Simulation summary

With LAK, we obtain for the Co-Pd-Ni compound Co$_3$Pd$_3$Ni$_2$ [Pmm2] a DOS near E$_F$ (about ±0.2 eV) of 0.721 states/eV per atom, a spin polarization near E$_F$ of -68.03 % and a largest local magnetic moment (spin contribution) of 2.170 μ_B.

Calculations on ordered Ta$_{0.5}$Nb$_{0.5}$ [P4/nmm] with r2SCAN meta-GGA yield a DOS near E$_F$ (about ±0.2 eV) of 1.395 states/eV per atom.

Calculations on ordered RuGe$_{0.5}$Si$_{0.5}$ [Pmc2$_1$] with GGA-PBE yield a DOS near E$_F$ (about ±0.2 eV) of 0.707 states/eV per atom.

Calculations on 1T-PdTe$_2$ (-3% biaxial strain in the (0001) plane, other dimensions held) with WC yield a DOS near E$_F$ (about ±0.2 eV) of 0.470 states/eV per atom.

With GGA-PBE, we obtain for Pt2ZnAg [P4/mmm] (-3% biaxial strain in the (001) plane) (remark: doubtful) a DOS near E$_F$ (about ±0.2 eV) of 0.541 states/eV per atom, an average band velocity magnitude at E$_F$ of 5.001 10⁵ m/s and an E(ε) − E(0) of 17.57 meV atom⁻¹.

Calculations on TaRuIrCo [Pmmm] (+1.2% uniaxial strain along [010]) with GGA-PBE yield a DOS near E$_F$ (about ±0.2 eV) of 0.868 states/eV per atom, an average band velocity magnitude at E$_F$ of 3.801 10⁵ m/s, an E(ε) − E(0) of 1.804 meV atom⁻¹ and a uniaxial stress σ (positive in tension) of 3.346 GPa.

Calculations on D022 Al$_3$Ti [I4/mmm] (-1.5% biaxial strain in the (001) plane) with GGA-PBEsol yield a DOS near E$_F$ (about ±0.2 eV) of 0.397 states/eV per atom, an average band velocity magnitude at E$_F$ of 4.918 10⁵ m/s, an E(ε) − E(0) of 6.719 meV atom⁻¹ and a mean in-plane normal stress in the tension-positive convention of -4.378 GPa.

Calculations on GePb$_2$ [I$\bar{4}$m2] with r²SCAN+rVV10 yield a DOS near E$_F$ (about ±0.2 eV) of 0.239 states/eV per atom.

Calculations on MgHgZnSe$_3$ (magnesium mercury zinc selenide) [P3m1] (on the lattice of MgHgZnS3) with GGA-PBE (remark: doubtful) yield a DOS near E$_F$ (about ±0.2 eV) of 0.220 states/eV per atom.

With GGA-PBE, we obtain for the Ru-Al compound Ru$_2$Al$_3$ [P6$_3$/mmc] a DOS near E$_F$ (about ±0.2 eV) of 0.495 states/eV per atom.

Calculations on the Ru-Ir-Ag compound Ru$_5$Ir$_3$Ag$_2$ [Cmmm] with r2SCAN meta-GGA yield a DOS near E$_F$ (about ±0.2 eV) of 0.990 states/eV per atom, a spin polarization near E$_F$ of -8.03 % and a largest local magnetic moment (spin contribution) of 1.312 μ_B.

Calculations on the Ag-Cu-Al compound Ag$_2$CuAl [P3m1] with RPBE yield a DOS near E$_F$ (about ±0.2 eV) of 0.210 states/eV per atom and an average band velocity magnitude at E$_F$ of 10.42 10⁵ m/s.

With GGA-PBEsol, we obtain for NiAs-type CrTe (+2% uniaxial strain along [11-20]) a DOS near E$_F$ (about ±0.2 eV) of 0.720 states/eV per atom, an average band velocity magnitude at E$_F$ of 3.766 10⁵ m/s, a spin polarization near E$_F$ of 44.23 %, a largest local magnetic moment (spin contribution) of 3.190 μ_B, an E(ε) − E(0) of 2.078 meV atom⁻¹ and a uniaxial stress σ (positive in tension) of 1.547 GPa. In experiments on unstrained CrTe (NiAs type, P63/mmc), the ordered moment is 2.45 μB (for Cr).

With PW91, we obtain for NiCo$_2$Si$_6$ (nickel cobalt silicide) [Immm] a DOS near E$_F$ (about ±0.2 eV) of 0.230 states/eV per atom.

With GGA-PBEsol, we obtain for ordered In$_{0.25}$Ga$_{0.75}$N [Pm$\bar{3}$m] a DOS near E$_F$ (about ±0.2 eV) of 0.073 states/eV per atom.

With GGA-PBEsol, we obtain for PdNi$_3$Ge$_4$ (palladium nickel germanide) [Pm] (at 3 GPa) a DOS near E$_F$ (about ±0.2 eV) of 0.332 states/eV per atom.

Calculations on Hf4CN3 [I4/mmm] with GGA-PBEsol yield a DOS near E$_F$ (about ±0.2 eV) of 0.257 states/eV per atom.

Calculations on WReS$_4$ (tungsten rhenium sulfide) [P$\bar{6}$m2] (at 6 GPa) with GGA-PBEsol yield a DOS near E$_F$ (about ±0.2 eV) of 0.484 states/eV per atom and a largest local magnetic moment (spin contribution) of 0.000 μ_B.

With GGA-PBEsol, we obtain for B2 ErZn [Pm-3m] (remark: not the ground state) a DOS near E$_F$ (about ±0.2 eV) of 2.349 states/eV per atom, an average band velocity magnitude at E$_F$ of 1.238 10⁵ m/s, a spin polarization near E$_F$ of -74.92 %, a Hill-averaged shear modulus G$_H$ of 34.31 GPa, a Young's modulus (Voigt–Reuss–Hill average) of 85.26 GPa and a second-order elastic constant C$_{11}$ of 81.18 GPa.

Calculations on Heusler Au$_2$InY [Fm$\bar{3}$m] with AM05 yield a DOS near E$_F$ (about ±0.2 eV) of 0.402 states/eV per atom and an average band velocity magnitude at E$_F$ of 8.479 10⁵ m/s.

Calculations on As$_2$Ni$_6$P [P$\bar{6}$] (+2.25% biaxial strain in the (0001) plane) with r²SCAN+rVV10 (remark: doubtful: the k-mesh, or the interpolation on it, may be too coarse) yield a DOS near E$_F$ (about ±0.2 eV) of 0.614 states/eV per atom.

Calculations on AuH$_4$Sb [Cmmm] (at 4.5 GPa) with PBE+D3(BJ) yield a DOS near E$_F$ (about ±0.2 eV) of 0.184 states/eV per atom.

Calculations on CNZr$_3$ [R$\bar{3}$] (-3% biaxial strain in the (0001) plane) with DFT-LDA yield a DOS near E$_F$ (about ±0.2 eV) of 0.667 states/eV per atom.

With SCAN, we obtain for GePb$_3$ [P$\bar{4}$m2] (at 1 GPa) a DOS near E$_F$ (about ±0.2 eV) of 0.266 states/eV per atom.

With GGA-PBE, we obtain for La$_2$RuAlO$_6$ (lanthanum ruthenium aluminum oxide) [P4/mmm] (at 6 GPa) a DOS near E$_F$ (about ±0.2 eV) of 0.301 states/eV per atom, a spin polarization near E$_F$ of -18.37 % and a largest local magnetic moment (spin contribution) of 0.432 μ_B.

Calculations on the Nb-Mo-Ru-Co compound NbMoRuCo [Pmmm] (+1% biaxial strain in the (100) plane) with DFT-LDA yield a DOS near E$_F$ (about ±0.2 eV) of 1.022 states/eV per atom, an average band velocity magnitude at E$_F$ of 4.616 10⁵ m/s, an E(ε) − E(0) of 2.386 meV atom⁻¹ and a mean in-plane normal stress in the tension-positive convention of 2.851 GPa.

With DFT-LDA, we obtain for rock-salt AsLa [Fm$\bar{3}$m] (remark: doubtful) a DOS near E$_F$ (about ±0.2 eV) of 0.131 states/eV per atom.

Calculations on Sr2Hf2SiCl5 [Immm] (+1% biaxial strain in the (010) plane) with GGA-PBE yield a DOS near E$_F$ (about ±0.2 eV) of 0.260 states/eV per atom.

Calculations on siderite (CFeO$_3$) [R$\bar{3}$c] (-1.6% biaxial strain in the (0001) plane) with GGA-PBE yield a DOS near E$_F$ (about ±0.2 eV) of 0.900 states/eV per atom, a spin polarization near E$_F$ of -100 %, a largest local magnetic moment (spin contribution) of 3.634 μ_B, an E(ε) − E(0) of 3.505 meV atom⁻¹ and a mean in-plane normal stress in the tension-positive convention of -3.668 GPa. When unstrained CFeO3 (calcite type, R-3c) is measured, the ordered moment is 5 μB (for Fe, neutron diffraction).

Calculations on BaFe$_2$I$_2$P$_2$ [Immm] (+1% uniaxial strain along [100]) with GGA-PBEsol (remark: doubtful) yield a DOS near E$_F$ (about ±0.2 eV) of 0.389 states/eV per atom and a spin polarization near E$_F$ of 0.49 %.

With MS2, we obtain for ordered Sn$_{1.5}$Si$_{1.5}$C [P3m1] a DOS near E$_F$ (about ±0.2 eV) of 0.342 states/eV per atom.

Calculations on the Co-Ag-Ni-Al compound CoAg$_2$NiAl$_4$ [I4mm] with GGA-PBEsol yield a DOS near E$_F$ (about ±0.2 eV) of 0.327 states/eV per atom.